Calculated properties

[r2SCAN with HSE06 band edges] wurtzite BP (space group P63mc), O on P's site, in the growth that favours it most: formation energy with Fermi level in mid gap = 4.38 eV